Simulation summary

r²SCAN gives monoclinic BBiO3 (P2_1/c, No. 14) a percent change of axes for 1 percent of volume (a) of 0.25, a percent change of axes for 1 percent of volume (b) of 0.24 and a percent change of axes for 1 percent of volume (c) of 0.42. r²SCAN predicts that 3R-CaSi2 has a percent change of axes for 1 percent of volume (a) of 0.32 and a percent change of axes for 1 percent of volume (c) of 0.36.